Computed values

When Zn substituting for Mg in Mg2MoPd9 [P4/mmm] (1 in 8) is calculated with optPBE-vdW, the DOS near EF (about ±0.4 eV) is 0.789 states/eV per atom.

When Ti_Hf in HfSb2 [I4/mcm, no. 140] (1 of 8 replaced) is calculated with PBEsol, the DOS near EF (about ±0.4 eV) is 0.330 states/eV per atom.

When Li_Zn in Al3ZnNb2 [P63/mmc, no. 194] (1 of 6 replaced) is calculated with HISS, the DOS near EF (about ±0.4 eV) is 0.268 states/eV per atom.

We ran HSE12s on Ge_Si (site 2 of 3) in Ir3RuY2Si4 [P-4m2, no. 115] (1 of 16 replaced) and found that its DOS near EF (about ±0.4 eV) is 0.381 states/eV per atom.

We ran HSE06 on neutral Cu_Hf in AlCu4Hf [F-43m, no. 216] (48-atom simulation cell) and found that its DOS near EF (about ±0.4 eV) is 0.278 states/eV per atom.

When W substituting for V in V2Pd9Al [P4/mmm] (1 in 8) is calculated with r2SCAN, the DOS near EF (about ±0.4 eV) is 0.669 states/eV per atom, the spin polarization near the Fermi level is 41.63 %, the total spin magnetic moment of the cell is 9.171 μ_B and the maximum local spin moment is 1.733 μ_B.

We ran r2SCAN on neutral V_Cu (site 2 of 2) in Cu4AgF8 [C2/m, no. 12] (26-atom simulation cell) (remark: doubtful: the average over energy may be far from the value at the Fermi level itself, and can even change the other way) and found that its DOS near EF (about ±0.4 eV) is 0.332 states/eV per atom and its spin polarization near the Fermi level is -48.63 %.

We ran HSE06 on Mn substituting for Hf (14-fold site) in Hf3GaC [Cmcm] (5.56% Mn) and found that its DOS near EF (about ±0.4 eV) is 0.402 states/eV per atom, its spin polarization near the Fermi level is 1.50 %, its total spin magnetic moment of the cell is 3.12 μ_B and its maximum local spin moment is 3.698 μ_B.

When In_Cr in C15 Cr2Nb [Fd-3m, no. 227] (1 of 16 replaced) is calculated with LDA, the DOS near EF (about ±0.4 eV) is 1.035 states/eV per atom.

When Y5Rh2Au [Fmmm] is calculated with HSE12, the DOS near EF (about ±0.4 eV) is 0.600 states/eV per atom.

When Al substituting for Fe in Fe2N [P-31m] (16.7% Al) is calculated with PBEsol (remark: doubtful: the average over energy may be far from the value at the Fermi level itself, and can even change the other way), the DOS near EF (about ±0.4 eV) is 0.950 states/eV per atom.

We ran r2SCAN on Fe_Ru (site 4 of 4) in Ir3Ru7 [P-6m2, no. 187] (4.76% Fe-doped) and found that its DOS near EF (about ±0.4 eV) is 0.861 states/eV per atom, its spin polarization near the Fermi level is 0.59 % and its maximum local spin moment is 2.970 μ_B.

We ran r2SCAN on neutral V_Ag in AgPtLa2Mg4 [Amm2, no. 38] (32-atom simulation cell) and found that its DOS near EF (about ±0.4 eV) is 0.600 states/eV per atom.

We ran TM on MgPd3In3 [R-3m] and found that its DOS near EF (about ±0.4 eV) is 0.409 states/eV per atom.

When N_B in AlB2-type MoB2 (6.25% N-doped) is calculated with r2SCAN, the DOS near EF (about ±0.4 eV) is 0.351 states/eV per atom.

We ran rMS-RPBEl on a neutral Ag interstitial in Au3Ag2 [I4/mmm] (25-atom cell) and found that its DOS near EF (about ±0.4 eV) is 0.251 states/eV per atom.

When neutral Cu_Mo (site 2 of 3) in Al10CuAgMo4 [Pmmm, no. 47] (32-atom simulation cell) is calculated with PBEsol, the DOS near EF (about ±0.4 eV) is 0.322 states/eV per atom.

We ran r2SCAN on GaNb4Sb2 [I4/mcm, no. 140] and found that its DOS near EF (about ±0.4 eV) is 0.433 states/eV per atom.

When a neutral N vacancy (next to 3 Nb and 3 V) in Nb3V2C2N3 [P3m1] (40-atom cell) is calculated with r2SCAN, the DOS near EF (about ±0.4 eV) is 0.495 states/eV per atom.

We ran r2SCAN on Al_Ga (4-fold site) in Ga7Ir2Sc [Fmmm, no. 69] (1 of 21 replaced) and found that its DOS near EF (about ±0.4 eV) is 0.400 states/eV per atom.

We ran r²SCAN+rVV10 on Fe2ThGe2 [I4/mmm, no. 139] and found that its DOS near EF (about ±0.4 eV) is 0.675 states/eV per atom.

When W3Zr3N4 [C2, no. 5] is calculated with v2-sregTM, the DOS near EF (about ±0.4 eV) is 0.453 states/eV per atom.

When neutral V_W in Ti2WZr2C5 [R3m, no. 160] (40-atom simulation cell) is calculated with HSE06, the DOS near EF (about ±0.4 eV) is 0.165 states/eV per atom.

When Ge_As in Ti3As [I-4, no. 82] (25% Ge-doped) is calculated with LDA, the DOS near EF (about ±0.4 eV) is 0.999 states/eV per atom.